Computed values

r2SCAN meta-GGA predicts that Ga8Cu2Ni3 in Cmmm has a CIELAB lightness L* of 79, a redness (a*) of 2, a b* value of 0.00 and a chroma C* of 2.
r2SCAN meta-GGA gives Zn2Ni2Ca in I4/mmm a CIELAB lightness L* of 82, a redness (a*) of 0.00, a b* value of 7 and a chroma C* of 7.